DFT results

PET-OMat-S (machine-learned potential) gives Co2AgCu (space group R3m) a lowest optical phonon frequency at Γ (imaginary shown as negative) of 60.16 cm⁻¹.

DFT-PBEsol gives BaCa4Zn (space group P4/mmm) a lowest optical phonon frequency at Γ (imaginary shown as negative) of 35.76 cm⁻¹.

DFT-PBEsol predicts that HfPd5In4 (space group P4/mmm) has a lowest optical phonon frequency at Γ (imaginary shown as negative) of 35.76 cm⁻¹.

DFT-PBEsol gives TaNi2P2 (space group P-3m1) a lowest optical phonon frequency at Γ (imaginary shown as negative) of 145.3 cm⁻¹.

DFT-PBEsol gives MgSc2MnO6 (space group R-3) a lowest optical phonon frequency at Γ (imaginary shown as negative) of 223.6 cm⁻¹.

DFT-PBEsol predicts that Fe3CoNi (space group P4mm) has a lowest optical phonon frequency at Γ (imaginary shown as negative) of 60.01 cm⁻¹.

DFT-PBEsol predicts that FeCoPt2 (space group Cm) has a lowest optical phonon frequency at Γ (imaginary shown as negative) of 89.77 cm⁻¹.

DFT (r2SCAN) predicts that Fe2Al (space group P-3m1) has a lowest optical phonon frequency at Γ (imaginary shown as negative) of 173.1 cm⁻¹.

EAM (force field) predicts that Co4PdNi (space group P3m1) has a lowest optical phonon frequency at Γ (imaginary shown as negative) of 56.71 cm⁻¹.

DFT (r2SCAN) gives Fe2CoPtB2 (space group Fmm2) (remark: doubtful) a lowest optical phonon frequency at Γ (imaginary shown as negative) of 15.91 cm⁻¹.

DFT-PBEsol gives Mg3RuPd2Sn3 (space group P-62m) a lowest optical phonon frequency at Γ (imaginary shown as negative) of 85.94 cm⁻¹.

PET-OMat-S (machine-learned potential) gives TiTa2Mo3 (space group P4/mmm) a lowest optical phonon frequency at Γ (imaginary shown as negative) of 57.99 cm⁻¹.

DFT-PBEsol gives Sc2TiZn3 (space group P4/mmm) a lowest optical phonon frequency at Γ (imaginary shown as negative) of 111.4 cm⁻¹.

DFT-PBEsol predicts that gallium vanadate (space group Cmcm) has a lowest optical phonon frequency at Γ (imaginary shown as negative) of 148.9 cm⁻¹.

PET-OMat-S (machine-learned potential) predicts that MnFe4Al3 (space group P4/mmm) has a lowest optical phonon frequency at Γ (imaginary shown as negative) of 125.8 cm⁻¹.

DFT-PBEsol gives Tl5BiTe4 (space group C2/m) a lowest optical phonon frequency at Γ (imaginary shown as negative) of 21.33 cm⁻¹.